DFT results

Crystal, Symmetry, Case, Theory, Remark, Result
θ-Al2O3, C2/m, "vacancy of Al next to a vacancy of O, charge -2, spin 1/2, on the Al site with 4 O at a mean 1.77 Å and the O site with 3 Al at a mean 1.83 Å, about Cs symmetry, nucleus: O with 3 Al at 1.75 to 1.85 Å, 1.85 Å from the atom with the most spin, mean of 2 alike", DFT-HSE06, -, Fermi contact hyperfine coupling a_iso of ¹⁷O -36.1 MHz; ¹⁷O anisotropic HFCC A_aniso (A∥ = A_iso + 2A_aniso) -3.24 MHz; quadrupolar coupling constant χ of oxygen-17 4.08 MHz; quadrupole asymmetry parameter 0.32; site spin magnetisation (Voronoi-cell integration) 0.033 electrons; site-projected net spin of s character (PAW sphere) 0.004 electrons
monoclinic HfO2, P21/c, "vacancy of Hf next to a vacancy of O, charge -1, spin 1/2, on the O site with 3 Hf at a mean 2.08 Å, about C1 symmetry, nucleus: O with 3 Hf at 2.04 to 2.11 Å, 2.55 Å from the atom with the most spin", PBEsol on HSE06 geometries, this charge is never the stable one, Fermi contact hyperfine coupling a_iso of ¹⁷O -2.31 MHz; ¹⁷O anisotropic HFCC A_aniso (A∥ = A_iso + 2A_aniso) -5.22 MHz; site spin magnetisation (Voronoi-cell integration) 0.030 electrons
α-quartz SiO2, P3_221, "technetium substituting for silicon, charge +2, spin 1/2, about C2 symmetry, nucleus: O with 2 Si at 1.58 to 1.63 Å, 4.1 Å from the atom with the most spin, mean of 2 alike", DD-PBE0 on HSE06 geometries, -, Fermi contact hyperfine coupling a_iso of ¹⁷O -0.85 MHz; ¹⁷O anisotropic HFCC A_aniso (A∥ = A_iso + 2A_aniso) -0.75 MHz; quadrupolar coupling constant χ of oxygen-17 -5.64 MHz; site spin magnetisation (Voronoi-cell integration) 0.003 electrons